First-principles data

InGaZnO4 in a low-density amorphous state at 5.53 g/cm³, O atom (bonded to 1 In and 3 Zn; 3.38 Å from the defect) at an O vacancy holding one H (charge +1; as H on metal; the missing O was bonded to 2 In and 1 Zn; nearest metals In at 2.1 Å, In at 2.1 Å, Zn at 2.7 Å, Zn at 3.6 Å and Zn at 3.6 Å) / DFT-r2SCAN (remark: such values missed their lab check; a learned potential made the glass; the sign means little, as η is near 1) / ¹⁷O C_Q 2.79 MHz / η (EFG) 0.94